1. Ti₂NiS₄ (C2/m): DFT (r2SCAN) ρλ product along the least favorable axis 40.9 ×10⁻¹⁶ Ω m², spin polarization of the current -21 %
2. ordered PtTe₁.₅S₀.₅ (C2/m): r²SCAN+rVV10 bare intraband plasma frequency ħω_p 1.69 eV, lowest of the three principal unscreened plasma energies 1.42 eV, energy of the lowest-lying plasmon 19.19 eV, solar absorptance of an opaque sample 53 %, daylight transmittance of a 10 nm film 22 %, width of the hyperbolic region 0.00 eV
3. C2H6BiN9OS (P-1): r²SCAN+rVV10 stiffness coefficient c11 51.2 GPa, stiffness coefficient c12 22.1 GPa, stiffness coefficient c13 12.3 GPa, stiffness coefficient c22 38.2 GPa, stiffness coefficient c23 16.1 GPa, stiffness coefficient c33 37.7 GPa
4. Al₆Cu₂NiCa₃ (R3̄m): DFT (r2SCAN) V_zz at the Ni nucleus 2.52 ×10²¹ V/m², EFG asymmetry parameter η at the Ni site 0.00, magnitude of C_Q(Ni) 9.87 MHz, highest pure quadrupole resonance frequency of nickel 4.93 MHz, V_zz at the Cu nucleus -0.60 ×10²¹ V/m², EFG asymmetry parameter η at the Cu site 0.00
5. Ga₄CoY₂Ge₂ (I4/mmm): DFT (r2SCAN) ε_2 at 3 eV excluding the intraband (Drude) term 21, ε_2 at 5 eV excluding the intraband (Drude) term 10
6. PdBa₂PoO₆ (Fm3̄m): r²SCAN with spin–orbit coupling r2SCAN E_g w/ SOC 0.13 eV
7. PON (P3₂): r²SCAN with spin–orbit coupling spin-orbit-induced spin splitting in the valence band 0.00 meV, conduction-band spin splitting 18 meV
8. W2OsB2 (Pnnm): DFT (r2SCAN) shear modulus μ 170 GPa, Young's modulus (Y) 442 GPa, Poisson ratio (ν) 0.30, mass density 17.2 g/cm3, modulus of hydrostatic compression 365 GPa, A_U 0.67